## Nd4Al2O9 (P21/c)
r2SCAN results
mean Bader charge (Nd): 2.23 e
mean Bader charge (Al): 2.55 e
mean Bader charge (O): -1.56 e

## Ba2Cd(OH)6 (P21/c)
r2SCAN results
mean Bader charge (Ba): 1.64 e
mean Bader charge (Cd): 1.30 e
mean Bader charge (O): -1.31 e
mean Bader charge (H): 0.55 e

## HfRuAl₃ (Pm3̄m)
r2SCAN results
mean Bader charge (Hf): 1.26 e
mean Bader charge (Ru): -4.29 e
mean Bader charge (Al): 1.01 e

## Rh₂HfIn (I4/mmm)
r2SCAN results
mean Bader charge (Rh): -1.07 e
mean Bader charge (Hf): 1.72 e
mean Bader charge (In): 0.41 e

## Ba₆As₃P (P2₁/c)
r2SCAN+rVV10 results
mean Bader charge (Ba): 1.27 e
mean Bader charge (As): -1.90 e
mean Bader charge (P): -1.92 e

## Li₄Y₃BiSe₈ (R3̄m)
r2SCAN results
mean Bader charge (Li): 0.91 e
mean Bader charge (Y): 1.97 e
mean Bader charge (Bi): 1.20 e
mean Bader charge (Se): -1.34 e

## Ba₃Ir(CN)₃ (P6₃/m)
r2SCAN results
mean Bader charge (Ba): 1.47 e
mean Bader charge (Ir): -0.37 e
mean Bader charge (C): 0.31 e
mean Bader charge (N): -1.65 e

## La₂Ag₅Zn₃ (Ibam)
r2SCAN results
mean Bader charge (La): 1.51 e
mean Bader charge (Ag): -0.57 e
mean Bader charge (Zn): -0.06 e